Computed values

the Nb₃W₄ (101̄1) surface (R3̄m) (7.7-Å-thick slab) was studied in r2SCAN, where its surface energy σ equals 3.56 J/m². the Co₂Cu₅ (1 0 0) surface (Immm) (4.9-Å-thick slab) was studied in r2SCAN+rVV10 (remark: doubtful: it includes the strain energy of another functional's geometry), where its surface energy σ equals 2.27 J/m². the Co₅Cu₂ (112̄0) surface (R3̄m) (6.2-Å-thick slab) was studied in PBEsol, where its surface energy σ equals 2.62 J/m². Within r2SCAN+SOC, the Lu₃Ru₂Ge₃ (1 1 0) surface (Cmcm) (7.8-Å-thick slab) (remark: doubtful: it includes the strain energy of another functional's geometry) is found to have a surface energy σ of 1.86 J/m².